Computed values

With LDA, we obtain for Tl2LiScF6 in Fm-3m (at 6 GPa) a conduction-band effective mass of 0.38 m_0.